- HfZr3Ga4Sb4 (space group #107): DFT-r2SCAN electronic DOS in a window of about ±0.4 eV centered on the Fermi energy 0.602 states/eV per atom, largest normal-mode wavenumber at the simulation cell's Brillouin-zone center 219.5 cm⁻¹
- Nb6As5P (space group #189): DFT-PBEsol electronic DOS in a window of about ±0.4 eV centered on the Fermi energy 0.313 states/eV per atom
- Zr3NiO (space group #63): r²SCAN+rVV10 electronic DOS in a window of about ±0.4 eV centered on the Fermi energy 0.658 states/eV per atom
- Sc6TaNbO2 (space group #225): MS-PBEl electronic DOS in a window of about ±0.4 eV centered on the Fermi energy 1.126 states/eV per atom
- Co4RuWSi4 (space group Cmmm): AM05 electronic DOS in a window of about ±0.4 eV centered on the Fermi energy 0.950 states/eV per atom
- WRu (space group P-1): DFT-HSE06 electronic DOS in a window of about ±0.4 eV centered on the Fermi energy 0.551 states/eV per atom
- MoAl3 (space group #69): BLYP electronic DOS in a window of about ±0.4 eV centered on the Fermi energy 0.722 states/eV per atom
- PbGe3 (space group #122): SCAN electronic DOS in a window of about ±0.4 eV centered on the Fermi energy 0.096 states/eV per atom
- Ti3RuZnCd (space group #139): AM05 electronic DOS in a window of about ±0.4 eV centered on the Fermi energy 0.798 states/eV per atom
- Ir4Co (space group #87): DFT-HSE06 electronic DOS in a window of about ±0.4 eV centered on the Fermi energy 0.537 states/eV per atom, degree of spin polarisation around E_F -0.78 %, max. atomic spin moment m_s 2.353 μ_B
- Pt2InF8 (space group C2/m), +1% biaxial strain in the (010) plane: DFT (LDA) electronic DOS in a window of about ±0.4 eV centered on the Fermi energy 0.256 states/eV per atom
- CdSi (space group Cmcm): vdW-DF-cx electronic DOS in a window of about ±0.4 eV centered on the Fermi energy 0.348 states/eV per atom
- MgLaY (space group #107), shear strain of +2.25% between the [110] and [001] directions: OFR2 electronic DOS in a window of about ±0.4 eV centered on the Fermi energy 1.243 states/eV per atom
- Ti5VCN5 (space group #156): r²SCAN+D3(BJ)-ATM electronic DOS in a window of about ±0.4 eV centered on the Fermi energy 0.427 states/eV per atom
- SnSb2As (space group #25): DFT-PBEsol electronic DOS in a window of about ±0.4 eV centered on the Fermi energy 0.457 states/eV per atom, largest normal-mode wavenumber at the simulation cell's Brillouin-zone center 151.2 cm⁻¹
- Ti6Nb4CoPd (space group #139), +1.5% isotropic strain within the (110) plane: DFT-PBEsol electronic DOS in a window of about ±0.4 eV centered on the Fermi energy 1.267 states/eV per atom, average in-plane stress (tensile positive) 1.704 GPa